ordered BiSbS0.5Te1.5Se (Pm, monoclinic) by PBE+D3 (remark: doubtful: it includes the strain energy of another functional's geometry) -> energy of mixing from Bi2Sb2STe5 and Bi2Sb2SSe5 in the Pm structure 4.089 meV/atom
ordered BiSbS0.5TeSe1.5 (Pm, monoclinic) by r2SCAN+D4 (remark: doubtful: it includes the strain energy of another functional's geometry) -> energy of mixing from Bi2Sb2STe5 and Bi2Sb2SSe5 in the Pm structure 10.28 meV/atom